First-principles data

HSE06 on r2SCAN+rVV10 geometries gives a substrate-free Hf$_{0.5}$Zr$_{0.5}$O$_{2}$ film with a thickness of 8 cation layers, cut parallel to the (110) plane of the polar Pca21 crystal (P ∥ c, alternating Hf/Zr planes, ε$_{biaxial}$ = +3%, clean) (remark: this method missed its lab check; the k-mesh can miss a band edge) an average bulk-referenced IP of the two surfaces of 6.84 eV. r2SCAN meta-GGA predicts that MnP-type PtGe (DFT-r2SCAN optimised structure, b$_{0}$ < a$_{0}$ < c$_{0}$) has an average Fermi velocity of 7.73 ×10⁵ m/s. TASK on r2SCAN geometries predicts that P6_3mc ZnO with a substitutional Ti_Zn concentration of 8.8×10²⁰ cm⁻³ (2.08% of Zn sites) (periodic charge-neutral doping, pristine r2SCAN lattice constants, SOC not included) (remark: the same calculation in HSE06 missed its lab check) has an optical effective mass of the conduction electrons of 0.520 m_0 and an unscreened plasma energy ħω_p of 2.16 eV. DD-PBE0 on HSE06 geometries predicts that a complex of a missing Al atom and a Cl substitutional on O (V$_\text{Al}$–Cl$_\text{O}$) in sapphire (Al$_{2}$O$_{3}$) (charge +1, spin 1/2, about C1 symmetry, nucleus: Al with 6 O at 1.80 to 1.98 Å, 1.92 Å from the atom with the most spin) (remark: the ground state is unsure; the isotropic part lacks core polarization) has an isotropic component of the aluminum-27 hyperfine interaction of -15.3 MHz and a ²⁷Al anisotropic hyperfine constant b (A∥ = a + 2b) of 0.87 MHz. r2SCAN meta-GGA predicts that an isolated [100] nanowire with a diameter of 1.21 nm, made of NbP [I4$_{1}$md] (24 atoms per unit cell, composition Nb$_{12}$P$_{12}$) (remark: magnetic here, unlike the bulk, perhaps spuriously) has an average bond length change upon relaxation from the ideal cut of -1.2 % and a maximum wire width measured from nucleus to nucleus of 11.6 Å. ωB97M-V//ωB97X-D3(BJ) predicts that gaseous HfCl(NH3) (name: amminechlorohafnium) (remark: not checked against measurements; a ground state's spin is unsure; more diffuse functions might bind the anion more) has an adiabatic electron affinity EA_ad of 0.10 eV and a VDE of the anion of 0.09 eV. r2SCAN meta-GGA gives P at an interstitial site (P$_\text{i}$) in MgO [Fm$\bar{3}$m] (at the energy minimum of the migration path) (remark: not checked against measurements) a relaxation volume ΔV$_{rel}$ of the -1 charge state, Fermi energy at the valence band edge of 35.7 Å3 and a relaxation volume in charge state -1 with the Fermi level at the conduction band minimum of 25.9 Å3. CCSD(T)//ωB97X-D3(BJ) gives the reaction Ir(OAc)(g) + e⁻ → Ir⁻(g) + OAc(g) (remark: not checked against measurements; a ground state's spin is unsure) a 0 K thermochemical threshold energy of 1.54 eV. r2SCAN with semicore states predicts that a Ga atom (bonded to 5 O at 1.84 to 2.04 Å) in amorphous In-Ga-Zn-O (In:Ga:Zn = 1:4:1) (non-defective cell, melt-quench realization 1) (remark: such values missed their lab check; a learned potential made the glass) has a ⁷¹Ga quadrupole coupling C_Q (eQV_zz/h) of 26.0 MHz. r2SCAN-D4//ωB97X-D3(BJ) predicts that gaseous Ir(CO)(NH3)⁺ (triplet, cation of: ammine(carbonyl)iridium) (remark: the singlet is spin-contaminated, so the true gap is probably about twice this) has a singlet–triplet splitting ΔE$_{ST}$ (singlet minus triplet, no ZPE) of 0.23 eV. LDA on r2SCAN geometries gives the γ-line for a rigid shift of 1/2[1$\bar{1}$0] on the (111) plane of GaAs [F$\bar{4}$3m] (shuffle set, 2% biaxial compressive strain in the slip plane) (remark: not checked against measurements) an unstable stacking fault energy γ$_{usf}$ with in-plane relaxation also allowed of 1041 mJ/m². PBEsol + defect scattering theory gives Cl substituting for Li in an off-center position in Al$_{3}$Li [Pm$\bar{3}$m] (remark: not checked against measurements) a Δρ$_{0}$/c in the dilute limit of 8.91 μΩ cm per at.%. LAK on r2SCAN geometries predicts that an O atom (neighbours Zn at 1.91 Å (which has 4 O), Zn at 1.91 Å (4 O), In at 2.07 Å (6 O); H at 2.29 Å; 2.29 Å from the defect) at interstitial H (charge 0; as H on metal; nearest metals Zn at 1.8 Å, In at 2.0 Å, Zn at 2.8 Å, Zn at 2.9 Å and Zn at 3.0 Å) in non-crystalline In-Zn oxide of metal composition In:Zn = 1:5 (remark: a learned potential made the glass; the structure isn't a minimum in HSE06; this form is never the stable one in HSE06) has an A$_{iso}$(¹⁷O) of -41.2 MHz, an oxygen-17 principal hyperfine parameter A of smallest magnitude of -18.4 MHz, a principal ¹⁷O HFCC (middle in magnitude) of -18.8 MHz and a largest-magnitude ¹⁷O A-tensor principal component of -86.4 MHz. r2SCAN meta-GGA predicts that an O atom (neighbours Ga at 1.81 Å (which has 4 O), Ga at 1.89 Å (4 O), In at 2.18 Å (6 O); 2.69 Å from the defect) at an O vacancy (charge +1; the missing O was bonded to 2 Ga and 1 Zn; nearest metals Ga at 1.8 Å, Ga at 1.8 Å, Zn at 2.2 Å, Ga at 3.2 Å and In at 3.4 Å) in reduced-density amorphous InGaZnO$_{4}$ (ρ = 5.24 g cm⁻³) (remark: a learned potential made the glass; this form is never the stable one in HSE06) has a s-channel spin population in the atom's projector augmented-wave sphere of 0.006 electrons and a p component of the local spin magnetization in the PAW sphere of 0.059 electrons. HSE06 ΔSCF on r2SCAN geometries gives an O atom (of a hydroxyl; neighbours In at 2.13 Å (which has 5 O), In at 2.25 Å (6 O), In at 2.53 Å (6 O); H at 0.978 Å; 0.98 Å from the defect) at interstitial H (charge +1; as a hydroxyl; nearest metals In at 2.4 Å, In at 2.6 Å, In at 2.7 Å, Zn at 2.7 Å and In at 3.1 Å) in amorphous In-Ga-Zn-O (In:Ga:Zn = 4:1:1) (remark: a learned potential made the glass; without the cell's charged background, about 0.2 eV higher per unit of positive charge) an O 1s XPS binding energy shift vs. the mean over O atoms in the defect-free film of 1.67 eV. RPBE//rev-vdW-DF2 predicts that cyclo[CH(O)CH$_{2}$CH$_{2}$CHCHCH$_{2}$CH$_{2}$CH]* → cyclo[CCH$_{2}$CH$_{2}$CH(O)CHCH$_{2}$CH$_{2}$CH]* + H* on Rh(211) has a reaction barrier measured from the adsorbed reactant of 0.44 eV.